crystal; case; functional; remark; result
a-InGaZnO (In:Ga:Zn = 1:1:2); O atom (neighbours Zn at 1.89 Å (which has 4 O), In at 2.12 Å (6 O), In at 2.13 Å (6 O)), no defects, quench #8; LAK ΔSCF on r2SCAN geometries; "not checked against measurements; a learned potential made the glass"; O 1s core-level binding energy shift relative to the O average in the defect-free film -1.01 eV
surface-hydroxylated m-HfO2(-111) (2.3 OH_t and 2.3 OH_br per nm²); "surface O atom (bonded to 3 Hf, and to V of the adsorbate; 1.4 Å below the adsorbate-free surface's top heavy atom) beside the adsorbed product of the step O-H* + VO(OiPr)3 → O-VO(OiPr)2* + iPrOH, surface coverage 0.76 nm⁻²"; HSE06 ΔSCF on r2SCAN+rVV10 geometries; "its lab check passed, but had no case like this; the product may have lower forms"; "binding energy E_b of the oxygen 1s level with respect to the vacuum level of the surface without adsorbates (calibrated to one measured line) 534.95 eV; ΔBE(O 1s) vs. the substrate peak -0.25 eV"
the aqueous conversion of [Ti(C2O4)3]²⁻ (distorted octahedral, singlet, ligand bound by 6 carboxyl O) to [Ti(C2O4)3(H2O)]²⁻ (capped octahedral, singlet, ligand bound by 6 carboxyl O); "balanced by liquid water; ligand, in any protonation state: oxalate"; LC-ωPBE-D3(BJ)/SMD//B3LYP-D4 with no outer waters; not checked against measurements; standard-state Gibbs free energy change (25 °C) 35.5 kJ/mol
dissociation of adsorbed HCHO into adsorbed CH2 and O on CO-precovered Ru(0001) (9.8 CO per nm²); A = 1.02 nm²; harmonic transition-state theory on r2SCAN+rVV10//rev-vdW-DF2; "the same calculation in rev-vdW-DF2 missed its lab check on clean surfaces' barriers; any barrier to entering the layer is left out"; log₁₀ of the reaction probability per gas-surface collision at 300 °C, without blocking by the layer -2.1